[SnF(OH)3(H2O)2](aq), S = 0 state in an octahedral environment by ωB97M-V/SMD//B3LYP-D4 with no outer waters => net atomic charge of tin from intrinsic atomic orbitals 2.01 e, IAO partial charge on coordinated F -0.69 e, IAO group charge averaged over the hydroxide ligands -0.56 e, mean q_IAO per H₂O ligand 0.18 e, intrinsic atomic orbital (IAO) charge of the most positive hydrogen 0.444 e
aqueous [Sn(HO2)2(OH)4]²⁻, octahedral, singlet, ligand bound by 2 O, protonated at O ×2; ligand, in any protonation state: peroxide by ωB97M-V/SMD//B3LYP-D4 with no outer waters => net atomic charge of tin from intrinsic atomic orbitals 1.89 e, average HO2 ligand charge (IAO) -0.74 e, IAO group charge averaged over the hydroxide ligands -0.60 e, intrinsic atomic orbital (IAO) charge of the most positive hydrogen 0.382 e
aqueous [SnF5(OH)]²⁻, octahedral, singlet by ωB97M-V/SMD//B3LYP-D4 with no outer waters => net atomic charge of tin from intrinsic atomic orbitals 2.10 e, mean IAO charge of the coordinated fluorine atoms -0.70 e, IAO charge on the hydroxide ligand -0.60 e, intrinsic atomic orbital (IAO) charge of the most positive hydrogen 0.387 e
aqueous [Sn(HO2)(OH)5]²⁻, octahedral, singlet, ligand bound by 1 O, protonated at O; ligand, in any protonation state: peroxide by ωB97M-V/SMD//B3LYP-D4 with no outer waters => net atomic charge of tin from intrinsic atomic orbitals 1.90 e, Σq_IAO over the HO2 ligand -0.78 e, IAO group charge averaged over the hydroxide ligands -0.62 e, intrinsic atomic orbital (IAO) charge of the most positive hydrogen 0.379 e